r²SCAN+rVV10//rev-vdW-DF2 predicts that Cr23C6-type Ni₂₃B₆ (remark: only collinear orders in a small cell were searched) has a net magnetic moment per formula unit of 2.87 μB and a largest atomic moment of 1.06 μB. optB88-vdW//r²SCAN+rVV10 predicts that the reaction O-H* + MoO2Cl2 → O-MoO2Cl* + HCl at a full inhibitor layer of aniline (bound by aniline + OH* → C6H6N* + H2O; 4.2 per nm²) on a-HfO₂ with a surface OH coverage of 6.7 per nm² (1.19 nm² supercell) (remark: not checked against measurements; one patch of a glass that a learned potential made) has a reaction energy (from the separated reactants to the separated products) of 0.05 eV. HSE06 predicts that a silicon–germanium divacancy in zinc-blende Si₀.₅Ge₀.₅ (ordered phase of the alloy, minimum-energy defect configuration at each q) (remark: the spin is unsure; not checked against measurements) has a change in formation energy at a hydrostatic volume change of -1.5% (charge -1, Fermi level at the valence band top) of -299 meV, a change in formation energy at a hydrostatic volume change of +1.5% (charge -1, Fermi level at the valence band top) of 257 meV, a change in formation energy at +2% biaxial strain in the (001) plane in the most favourable orientation (charge -1, Fermi level at the valence band top) of -29 meV and a change in formation energy at +1% strain under uniaxial stress along [110] in the most favourable orientation (charge -1, Fermi level at the valence band top) of -28 meV. ωB97M-V/SMD//B3LYP-D4 with no outer waters predicts that aqueous [Mg(HO2)(OH)(H2O)3] (trigonal bipyramidal, singlet, ligand bound by 1 O, protonated at O; ligand, in any protonation state: peroxide) has a HOMO energy of -9.213 eV, a LUMO energy (may be a diffuse state) of 0.643 eV, a continuum solvation energy of -210.0 kJ/mol and a dipole moment of 10.29 D. r²SCAN-D4//ωB97X-D3(BJ) gives the gas-phase dissociative ionization e⁻ + AlMe(AsH3) → Al(AsH3)⁺ + CH3 + 2 e⁻ (remark: not checked against measurements) a thermochemical threshold energy at 0 K of 8.23 eV. ωB97X-D3(BJ) gives the gas-phase silylation Pt(MeCp)(CH3)3 + Si2H6 → Pt(MeCp)(SiH3)(CH3)2 + SiH3CH3 a Pt-C distance (reacting bond in the first reactant) of 2.05 Å, a Pt-C Mayer bond order (reacting bond in the first reactant) of 0.95, a Hirshfeld charge on the Pt in the first reactant of 0.49 e, a Si-Si distance (reacting bond in the second reactant) of 2.33 Å, a Si-Si Mayer bond order (reacting bond in the second reactant) of 0.95 and a Hirshfeld charge on the Si at the reaction site in the second reactant of 0.2 e. HSE06 predicts that vacant O site in amorphous In₂O₃ (Δμ = 0 relative to ½O₂, EF = CBM, sample 1 with 180 atoms) (remark: a learned potential made the glass; not checked against measurements; corrected for the glass's own relaxation; a lower path may be missing) has a lowest formation energy plus long-range migration barrier (charge +2) of 1.92 eV. transition-state theory on rev-vdW-DF2//r²SCAN+rVV10 gives the reaction Mg(C5H5)2(g) + H* → MgC5H5* + C5H6(g) (exchange with a surface group; the molecule's C atom bonds to the surface group's H atom, and the rest of the molecule stays on the surface) at a surface P atom on H-covered, 2×2-reconstructed InP(001) surface (one hydrogen atom per dimer, 1.39 nm² surface cell) (remark: not checked against measurements; the products lie above the transition state) a log10 of the rate constant of crossing the barrier in s⁻¹ (from the adsorbed state, 400 °C) of 8.4, a log10 of the rate constant of crossing the barrier in s⁻¹ (from the adsorbed state, 550 °C) of 9.2 and a log10 of the rate constant of crossing the barrier in s⁻¹ (from the adsorbed state, 700 °C) of 9.7. RPBE on r²SCAN+rVV10 geometries predicts that one Fe atom on free-standing monolayer 1T-ZrS2 with one S vacancy in the upper face (remark: not checked against measurements) has a barrier to pass through the sheet from where it lands (from above) of 1.31 eV and a barrier to pass through the sheet from where it lands (from below) of 2.18 eV. r2SCAN predicts that the (22-41)[1-100] symmetric tilt grain boundary in hcp Re (remark: not checked against measurements) has a work of cleaving the perfect crystal on the boundary's planes of 7.02 J/m². r²SCAN+rVV10 gives P21/c Hf₀.₅Zr₀.₅O₂ with 12.5% of the cations replaced by Ga and 12.5% by Ta (no applied stress, one SQS realization with cell contents Hf₁₂Zr₁₂Ga₄Ta₄O₆₄) (remark: not checked against measurements) a Hill bulk modulus of 202 GPa and a Hill shear modulus of 86 GPa. a collision-limit estimate on PBE0-D3(BJ) predicts that the gas-phase reaction VI → V + I (remark: not checked against measurements; a ground state's spin is unsure) has a log10 of an upper bound on the high-pressure rate constant in s⁻¹ (200 °C) of -21.9, a log10 of an upper bound on the high-pressure rate constant in s⁻¹ (300 °C) of -15.6 and a log10 of an upper bound on the high-pressure rate constant in s⁻¹ (400 °C) of -11.1. HSE06 ΔSCF on r²SCAN geometries gives the metal atom (of those within 4 Å) whose 1s level changes most at interstitial H (charge +1) in a-InGaZnO (In:Ga:Zn = 1:1:2) (remark: not checked against measurements; a learned potential made the glass; without the cell's charged background, about 0.2 eV higher per unit of positive charge; some sites include a lasting rearrangement of the glass) a core-level In 3d binding-energy shift (relative to its element's mean in the defect-free film, mean over 4 sites where that is In) of 0.18 eV, a core-level In 3d binding-energy shift (relative to its element's mean in the defect-free film, lowest of 4 sites where that is In) of 0.00 eV, a core-level In 3d binding-energy shift (relative to its element's mean in the defect-free film, highest of 4 sites where that is In) of 0.27 eV, a core-level Zn 2p binding-energy shift (relative to its element's mean in the defect-free film, mean over 12 sites where that is Zn) of 0.23 eV, a core-level Zn 2p binding-energy shift (relative to its element's mean in the defect-free film, lowest of 12 sites where that is Zn) of -0.28 eV and a core-level Zn 2p binding-energy shift (relative to its element's mean in the defect-free film, highest of 12 sites where that is Zn) of 0.63 eV. rev-vdW-DF2 predicts that CH₃C(CH₃)O_ads on copper (111) (remark: this method missed its lab check) has an adsorption energy (negative if bound) of -0.45 eV and a formation energy (against CH4(g), H2O(g) and H2(g)) of 2.42 eV. r²SCAN with semicore states predicts that an O atom (bonded to 1 In, 2 Ga and 1 Zn at 1.82 to 2.29 Å) in amorphous In-Ga-Zn oxide (In:Ga:Zn = 2:3:1) (defect-free, quenched sample 2) (remark: such values missed their lab check; a learned potential made the glass) has a quadrupole coupling C_Q of ¹⁷O of -3.67 MHz. transition-state theory on HSE06-D3(BJ)//r²SCAN+rVV10 gives the reaction Ru(EtCp)(NC4H4) → RuC11H13N(H)* (in which the surface's O-H bond parts, with what it took from the surface in brackets; Ru(EtCp)(NC4H4) = (ethylcyclopentadienyl)(pyrrolyl)ruthenium) on a-TiO₂ with a surface OH coverage of 4.1 per nm² (surface cell area 1.46 nm², p = 10 Pa) (remark: r2SCAN+rVV10 missed its lab check on sticking probabilities; no saddle was found; one patch of a glass that a learned potential made; the product can fall back, so it assumes a further step that takes 1 s) a log10 of the net rate per site in s⁻¹, ignoring competing reactions (150 °C) of 1.1, a log10 of the net rate per site in s⁻¹, ignoring competing reactions (250 °C) of 0.9, a log10 of the net rate per site in s⁻¹, ignoring competing reactions (350 °C) of 0.2 and a log10 of the net rate per site in s⁻¹, ignoring competing reactions (450 °C) of -1.7.